Computed values

PBE+D3(BJ) predicts that a Ti_P^0 center in TiPBr (P3m1) (vs. pure elements, 27 atoms/cell) has a defect formation energy of 1.26 eV.
DFT-LDA gives a neutral Y-on-Tl antisite in antiperovskite Y3TlC (Pm-3m) (40-atom cell, from the pure elements) (remark: doubtful: it includes the strain energy of another functional's geometry) a defect formation energy of 3.53 eV.
DFT (PBEsol) gives a neutral P vacancy (3-fold site) in MoNiP (P-62m) (27-atom cell, from the pure elements) a defect formation energy of 3.29 eV.
r²SCAN+D3(BJ)-ATM predicts that a V_Pt^0 center in HfPtSi (F-43m) (vs. pure elements, 24 atoms/cell) has a defect formation energy of 3.29 eV.
SevenNet-l3i5 (machine-learned potential) gives a V_N^0 center (next to 6 Hf) in HfZrN2 (P-3m1) (vs. pure elements, 32 atoms/cell) a defect formation energy of 3.06 eV.
DFT (PBEsol) gives a V_Cr^0 center in spinel CdCr2Se4 (vs. pure elements, 28 atoms/cell) a defect formation energy of 2.80 eV.
DFT (PBE) gives a V_Ge^0 center in Ge3Si3N8 (P-6) (vs. pure elements, 28 atoms/cell) (remark: doubtful: it includes the strain energy of another functional's geometry) a defect formation energy of 8.19 eV.
r2SCAN meta-GGA gives a Ga_Sc^0 center in ScGaAl2P4 (P4/mmm) (32-atom supercell at +3% equibiaxial strain parallel to (001), pure elements as reservoirs) a defect formation energy of 3.39 eV.
PET-OMat-S+D3(BJ) (machine-learned potential) gives a Te_Bi^0 center (site 1 of 2) in BiSbTe3 (Pmc21) (vs. pure elements, 40 atoms/cell) a defect formation energy of 0.85 eV.
MACE-MPA-0+D3(BJ) (machine-learned potential) gives a neutral Mo-on-W antisite (site 1 of 2) in W2MoS4Se2 (P3m1) (36-atom cell, from the pure elements) a defect formation energy of -0.19 eV.
r2SCAN meta-GGA gives a V_In^0 center in InN (F-43m) (nitrogen-rich, 32 atoms/cell) (remark: doubtful) a defect formation energy of 6.16 eV.
DFT-LDA predicts that a neutral As vacancy in Ga3PAsSb (P3m1) (24-atom cell, from the pure elements) (remark: doubtful: it includes the strain energy of another functional's geometry) has a defect formation energy of 3.16 eV.
SevenNet-0 (machine-learned potential) gives a V_F^0 center (site 1 of 2) in Y2PF3 (Cmmm) (vs. pure elements, 24 atoms/cell) a defect formation energy of 5.56 eV.
PET-OMat-S (machine-learned potential) gives a v_Ge^0 center in TiVGe2Si2 (F222) (vs. pure elements, 36 atoms/cell) a defect formation energy of 1.24 eV.
SCAN gives a V_Ga^0 center (4-fold site) in Ga2CS (R3m) (vs. pure elements, 28 atoms/cell) (remark: doubtful: it includes the strain energy of another functional's geometry) a defect formation energy of 2.83 eV.
DFT-LDA gives an In_Al^0 center in InAlSb2 (P-4m2) (vs. pure elements, 32 atoms/cell) (remark: doubtful: it includes the strain energy of another functional's geometry) a defect formation energy of 0.08 eV.